Compound & Space group & Case & Functional & Calculated band gap Eg [eV] \\
\hline
Sr4Zn3Ga & Pmm2 & - & HISS & 0.0 \\
In2Zr2Se3S3 & Pm & (001) plane strained biaxially by +3%, remaining dimensions unchanged & HSE06 hybrid DFT & 0.0 \\
CsCdCoH6 & P312 & - & AM05 & 1.8 \\
ordered Sc0.75Al0.25N & P2/m & - & mBJ & 1.2 \\
C4H5BrN2O & P-1 & 4 GPa & HISS & 5.0 \\
KFeO6Br & P312 & 5 GPa & B1WC & 2.3 \\
Ca2MnRh3 & R-3m & - & DFT (PBEsol) & 0.0 \\
La2PdCuSi4 & Amm2 & - & HSE06 hybrid DFT & 0.0 \\